Simulation summary

At the rev-vdW-DF2//r2SCAN+rVV10 level, initially clean Ag(111) after adsorption of 4.6 O atoms per nm² (0.86 nm² slab cell) (remark: a rebuilt layer, which a real surface needn't reach; r2SCAN+rVV10 missed its lab check on level shifts) shows a work function of 5.80 eV and a change in work function from the unmodified surface of 1.06 eV.

According to transition-state theory on PBEsol, an isolated Mn atom adsorbed at the B-type ledge of Ru(0001) (triangular microfacet geometry) (remark: the same calculation in r2SCAN+rVV10 missed its lab check on barriers; the search for paths was incomplete; a saddle lies slightly off the traced path) has a rate per path of hopping along the step's foot (25 °C) of 4.8e+06 s⁻¹, a rate per path of hopping along the step's foot (100 °C) of 6.4e+07 s⁻¹, a rate per path of hopping along the step's foot (250 °C) of 1.2e+09 s⁻¹ and a rate per path of hopping along the step's foot (400 °C) of 6.3e+09 s⁻¹.

According to PBE0-D3(BJ)/SMD//B3LYP-D4 with no outer waters, the aqueous conversion of [Ti(C5H7O2)2(H2O)2]²⁺ (octahedral, singlet, ligand bound by 4 carbonyl O) to [Ti(C5H7O2)(C5H8O2)(OH)(H2O)]²⁺ (octahedral, singlet, ligand bound by 4 carbonyl O, protonated at C) (balanced by liquid water; ligand, in any protonation state: acetylacetonate) (remark: not checked against measurements) has a standard Gibbs energy change at 25 °C of 6.7 kJ/mol.

According to HSE06 on r2SCAN geometries, a Ga atom (bonded to 4 O; 3.05 Å from the defect) at an O vacancy (charge 0; the missing O was bonded to 2 In and 1 Ga; nearest metals In at 1.7 Å, In at 1.9 Å, Ga at 2.6 Å, Ga at 3.1 Å and Ga at 3.4 Å) in amorphous InGaZnO_x (In/Ga/Zn molar ratio 3/2/1) (remark: such values missed their lab check; a learned potential made the glass) has a quadrupole coupling C_Q of ⁷¹Ga of -21.5 MHz.

At the r2SCAN+rVV10 level, a 6-layer WSe2 slab in AbA CaC AbA BcB CaC AbA registry (stacking written from the bottom layer up, anion sites capitalized) shows a spacing between the facing atomic planes of layers 1 and 2 (from the bottom) of 3.277 Å, a spacing between the facing atomic planes of layers 2 and 3 (from the bottom) of 3.268 Å, a spacing between the facing atomic planes of layers 3 and 4 (from the bottom) of 3.268 Å, a spacing between the facing atomic planes of layers 4 and 5 (from the bottom) of 3.269 Å and a spacing between the facing atomic planes of layers 5 and 6 (from the bottom) of 3.277 Å.

According to PBEsol ΔSCF on r2SCAN+rVV10 geometries, an In atom (in C5H13InNO; bonded to C and O, and to 2 O of the surface) of the adsorbed product of the step O-InMe(dmp)* + H2O → O-In(OH)(dmp)* + CH4 (earlier: InMe2(dmp) binds at O-H and loses Me as CH4; dmp = 3-dimethylaminopropyl) on hydroxylated w-ZnO(0001) with a bridging OH coverage of 5.6 nm⁻² (θ = 0.92 nm⁻²) (remark: not checked against measurements; the slab has an unscreened polarization field; the product may have lower forms) has a core-level In 3d5/2 binding-energy shift (relative to In bonded to 3 C and N in gaseous InMe2(dmp)) of -1.77 eV.

At the r2SCAN+rVV10 level, a surface O atom (bonded to 3 Zr, and to Ti of the adsorbate; 0.8 Å below the adsorbate-free surface's top heavy atom) beside the adsorbed product of the step O-H* + TiCl4 → O-TiCl3* + HCl on hydroxylated monoclinic ZrO2 (-111) facet with 4.5 μ-OH groups per nm² (θ = 0.75 nm⁻²) (remark: the product may have lower forms) shows a shortest bond length O-Zr of 2.23 Å, a longest bond length O-Zr of 2.44 Å and a bond length O-Ti (to the adsorbate) of 2.00 Å.

According to r2SCAN+rVV10, a single adatom of Hf at a step of type A (square microfacet) on Re(0001) has a distance to the nearest Re atom (at the step's foot) of 2.61 Å, a Bader charge (at the step's foot) of 1.20 e and a magnitude of its Hirshfeld spin moment (at the step's foot) of 0.00 μB.